Calculated properties

W8NbTa3 [Cm] was studied in PET-OMAD-S (machine-learned potential), where its volume equals 16 Å³/atom.